First-principles data

* TiBrCl (Cm): LDA+U (remark: doubtful: it includes the strain energy of another functional's geometry) enthalpy of mixing ΔH_mix from the R3m end members TiCl2 and TiBr2 5.265 meV/atom